Simulation summary

Mo(110) (clean surface), C atom (bonded to H, 2 C and Ru; one of 4 alike) of intact adsorbed (2,4-dimethylpentadienyl)(ethylcyclopentadienyl)ruthenium, coverage = 0.89/nm2
functional: r2SCAN ΔSCF on r2SCAN+rVV10 geometries
remark: its lab check passed, but had no case like this; partly dissociated, with a bond stretched by over 18%; a charge-transfer final state, so the main line may lie higher
binding energy of the C 1s photoemission line (zero at the Fermi level, calibrated using one measured line): 284.70 eV

bare, unpassivated (001) surface of the monoclinic polymorph of HfO2, C atom (bonded to 3 H and N; C-N 1.46 Å; one of 2 alike) of intact adsorbed SiMe2(NMe2)2, coverage = 0.95/nm2
functional: HSE06 ΔSCF on r2SCAN+rVV10 geometries
remark: its lab check passed, but had no case like this; the surface is metastable, as it has a lower form; a bond of the surface opens
C 1s binding energy (referenced to the vacuum level of the adsorbate-free surface, calibrated to one measured line): 291.27 eV

hydroxylated α-Al2O3(0001) slab carrying 15.3 bridging OH groups per square nanometer of surface, C atom (in a molecule with no bond to the surface; bonded to H and 2 C; one of 5 alike) of intact adsorbed benzaldehyde, coverage = 0.73/nm2
functional: HSE06 ΔSCF on r2SCAN+rVV10 geometries
remark: its lab check passed, but had no case like this; less sure, as electrons probably drifted into a level that the hole pulls down
C 1s binding energy (referenced to the vacuum level of the adsorbate-free surface, calibrated to one measured line): 289.71 eV

α-cristobalite SiO2(101) surface with 2.4 OSi(CH3)3 and 2.4 OH groups per nm², C atom (in C10H10Ni; bonded to H and 2 C, and to C of the surface) of reacted NiCp2 (turned into C11H13Ni (with CH3 from the slab, on Si)), coverage = 0.61/nm2
functional: PBEsol ΔSCF on r2SCAN+rVV10 geometries
remark: its lab check passed, but had no case like this; one of several forms of this termination; other products may be lower
C 1s binding energy (referenced to the vacuum level of the adsorbate-free surface, calibrated to one measured line): 289.58 eV

clean anatase TiO2(101), C atom (bonded to 3 H and C; one of 4 alike) of intact adsorbed SiH3(NiPr2), coverage = 0.86/nm2
functional: r2SCAN ΔSCF on r2SCAN+rVV10 geometries
remark: its lab check passed, but had no case like this
C 1s binding energy (referenced to the vacuum level of the adsorbate-free surface, calibrated to one measured line): 290.11 eV

F-terminated Si(100)-(2×1) (one F per dimer atom), C atom (in C4F5; bonded to 2 C and F) of reacted hexafluorobutadiene (split into C4F5 (on Si) and F (on Si)), coverage = 0.85/nm2
functional: PBEsol ΔSCF on r2SCAN+rVV10 geometries
remark: its lab check passed, but had no case like this; other products may be lower
C 1s binding energy (referenced to the vacuum level of the adsorbate-free surface, calibrated to one measured line): 293.09 eV

Cu(111) (clean surface), C atom (in C10H14CuO4; bonded to H, 2 C and Cu) of the adsorbed product of the step Cu(acac)2 → Cu(acac)* + acac*, coverage = 1.14/nm2
functional: PBEsol ΔSCF on r2SCAN+rVV10 geometries
remark: its lab check passed, but had no case like this; the product may have lower forms
binding energy of the C 1s photoemission line (zero at the Fermi level, calibrated using one measured line): 284.16 eV